Task: estimate the r²SCAN+rVV10 result for an F atom (bonded to W; one of 6 alike) of intact adsorbed WF6 on amorphous Si3N4 slab with 4.3 F/nm² and 4.3 NH/nm² on its surface (surface coverage 0.86 nm⁻²) (remark: one small patch, and a learned potential made the glass; the surface is metastable, as it has a lower form; at best metastable, as a reacted form is lower).
Answer: bond length d(F-W) 1.85 Å and height z (z = 0 at the top heavy atom of the adsorbate-free surface) 3.0 Å

Task: estimate the harmonic transition-state theory on optB88-vdW//rev-vdW-DF2 result for the reaction Mo(CH2CHCH2)Cp(CO)2* → Mo(CH2CCH2)Cp(CO)2* + H* on Mo(321) precovered with 1.8 (Cp) per nm² (1.67 nm² of surface per periodic cell) (remark: the same calculation in rev-vdW-DF2 missed its lab check on clean surfaces' barriers; may be too fast, as any rise to the separated fragments isn't counted).
Answer: decadic logarithm of the reactive sticking coefficient at 300 °C in the absence of blocking by the layer 0.0

Q: What does DD-PBE0 on HSE06 geometries give for the Mn_Si defect in zincblende Si0.5Ge0.5 (an ordered alloy, charge 0, spin 3/2, about C3v symmetry, nucleus: Ge with 3 Si at 2.37 to 2.40 Å and 1 Mn at 2.51 Å, 2.51 Å from the atom with the most spin, mean of 3 alike) (remark: may be spin-contaminated; sensitive to the k-mesh; the isotropic part lacks core polarization)?
A: The isotropic hyperfine coupling A_iso of the ⁷³Ge nucleus is 11.9 MHz and the ⁷³Ge dipolar hyperfine constant T (A∥ = a_iso + 2T) is 2.96 MHz.

Task: estimate the DD-PBE0 on HSE06 geometries result for P on Ge's site next to a vacancy of Ge in diamond-cubic Ge (Fd-3m) (at the measured lattice, charge -2, spin 1/2, about Cs symmetry, nucleus: Ge with 4 Ge at 2.46 to 2.51 Å, 4.43 Å from the atom with the most spin, mean of 2 alike) (remark: probably depends on the cell's size; sensitive to the k-mesh; the isotropic part lacks core polarization).
Answer: isotropic hyperfine coupling A_iso of the ⁷³Ge nucleus -6.54 MHz and ⁷³Ge dipolar hyperfine constant T (A∥ = a_iso + 2T) -0.86 MHz

Q: What does HSE06 on r²SCAN geometries give for an H atom (neighbours In at 1.81 Å (which has 5 O), In at 1.91 Å (4 O); nearest O at 2.62 and 2.63 Å) at interstitial H (charge -1; as H on metal; nearest metals In at 1.8 Å, In at 1.9 Å, In at 3.0 Å, In at 3.4 Å and Zn at 3.7 Å) in amorphous In-Zn-O with In:Zn = 2:1 (remark: such values missed their lab check, which had only other elements; a learned potential made the glass; usually not the lowest form at this charge; includes a lasting rearrangement of the glass)?
A: The ²H quadrupole coupling constant C_Q is 0.061 MHz and the electric field gradient asymmetry parameter is 0.31.

Task: estimate the ωB97M-V//r²SCAN+rVV10 result for ClF3 adsorbed on an amorphous HfO2 surface carrying 6.7 F per nm² (coverage 0.84 per nm², reacted: split into F2Cl (on Hf) and F (on Hf), 1 Cl-F bond opened) (remark: not checked against measurements; one small patch, and a learned potential made the glass; the surface is metastable, as it has a lower form; other products may be lower).
Answer: E_ads for reactive adsorption from the gas phase (negative if exothermic) -3.07 eV

Task: estimate the ωB97X-D3(BJ) result for the complex of In(C2H5)2F with Zn(C2H5)F formed when In(C2H5)F2 and Zn(C2H5)2 exchange ligands in the gas phase (multiplicity = 1).
Answer: r_Zn–F (bond formed during the reaction) 1.95 Å and Mayer bond order of the Zn–F bond formed in the reaction 0.43

Task: estimate the RPBE//rev-vdW-DF2 result for the MoF5* → MoF4* + F* elementary reaction on Si-terminated Mo3Si ((110) facet) with an F precoverage of 14.8 per nm² (1.35 nm² of surface per periodic cell) (remark: the surface itself rearranges; an adsorbed state may be short-lived; the layer has a lower arrangement that the search missed; the layer rearranges into a higher form than its reference, and a lower one may exist; may include a further rebuilding of the surface; only an estimate, as no saddle converged; the reactant is unbound in this method, so this means little).
Answer: activation energy from the adsorbed reactant 2.53 eV